1. Pt2NaSe3 (P-3m1, #164): r2SCAN formation energy -0.68 eV per atom
2. La3Al3Si2 (Cmcm): r2SCAN Si-site Vzz 1.93 ×10²¹ V/m², EFG asymmetry parameter η at the Si site 0.68
3. IrCoTiSc (F-43m, #216): r2SCAN atomic volume 15.2 Å³ per atom
4. Ni2LaP4 (I4/mmm, #139): r2SCAN 5d orbital population per La atom (occupied states) 2.0, normalized first moment of the occupied La 5d projected density of states about EF -3.94 eV, 4f orbital population per La atom (occupied states) 0.3, normalized first moment of the occupied La 4f projected density of states about EF -1.72 eV, 3d orbital population per Ni atom (occupied states) 8.9, normalized first moment of the occupied Ni 3d projected density of states about EF -2.79 eV
5. UNa4O5 (I4/m, #87): r2SCAN stiffness coefficient c11 75.7 GPa, stiffness coefficient c12 30.5 GPa, stiffness coefficient c13 41.7 GPa, stiffness coefficient c33 185 GPa, stiffness coefficient c44 45.4 GPa, stiffness coefficient c66 48.3 GPa
6. C4H20N4O6P2Zn (P21/c): r2SCAN+rVV10 stiffness coefficient c11 40.5 GPa, stiffness coefficient c12 27.1 GPa, stiffness coefficient c13 31.8 GPa, stiffness coefficient c22 34.1 GPa, stiffness coefficient c23 16.3 GPa, stiffness coefficient c33 63.3 GPa
7. calcium sulfite (CaSO3) (Ama2, #40): r2SCAN shifted to the HSE06 gap photon energy hν at the 1 per micron onset of direct absorption 6.36 eV, computed onset energy in excess of the band gap Eg 0.05 eV, photon energy hν at the 10 per micron onset of direct absorption 6.65 eV, direct absorption coefficient at 589 nm 0.00 per μm, η_max of an ideal 0.5 μm thick solar cell (direct transitions only) 0.0 %
8. C6H12O (Pc, #7): r2SCAN+rVV10 B/G 1.69, compressional wave velocity 4.16 km/s, vt 2.39 km/s, Debye-averaged speed of sound 2.66 km/s, Debye temperature 405 K, minimum lattice thermal conductivity 1.3 W/m-K
9. Na2HfB2O6 (R-3, #148): r2SCAN O-site Vzz -6.01 ×10²¹ V/m², EFG asymmetry parameter η at the O site 0.89, magnitude of e²qQ/h at the O site 3.72 MHz, highest NQR transition frequency for O 1.00 MHz
10. InMg2Sr3 (P-3m1, #164): r2SCAN mean Sr Bader volume 24.1 Å³, mean Mg Bader volume 42.3 Å³, mean In Bader volume 54.7 Å³
11. Sr2RhCu3As4 (P-4m2): r2SCAN absorption cross section per particle volume (C_abs/V) for a small sphere immersed in water, 400 to 700 nm 25 μm²/μm³, absorption cross section per particle volume (C_abs/V) for a small sphere immersed in water, 700 to 1350 nm 6.6 μm²/μm³
12. Ir2LaSb2 (P4/nmm, #129): r2SCAN plasma frequency 3.66 eV, Fermi velocity vF (rms) 4.31 ×10⁵ m/s, electrical resistivity times electron MFP 17.0 ×10⁻¹⁶ Ω m², smallest principal plasma frequency 2.74 eV, largest principal value of ωp 4.04 eV, ρλ product along the best axis 14.5 ×10⁻¹⁶ Ω m²
13. SnGaPd6Sr2 (C2/m, #12): r2SCAN mean Sr Bader volume 19.9 Å³, mean Pd Bader volume 23.2 Å³, mean Ga Bader volume 16.0 Å³, mean Sn Bader volume 22.7 Å³
14. ZrNaRbS3 (C2/c, #15): HSE06 computed energy band gap 2.89 eV
15. UMnBaO6 (P312, #149): r2SCAN+U Curie temperature 4.1 K, TMF 6.0 K, θCW 6.0 K, bandwidth of the spin-wave dispersion 1.5 meV, spin-wave stiffness coefficient 4.0 meV Å², exchange stiffness coefficient 0.03 pJ/m
16. AlInAg2Pd2Hf2 (P-4m2, #115): r2SCAN G-modulus 33.8 GPa, Young modulus 94.1 GPa, Poisson's coefficient ν 0.39, ρ 11 g/cm³, bulk modulus (K) 145 GPa, universal anisotropy index A^U 5.9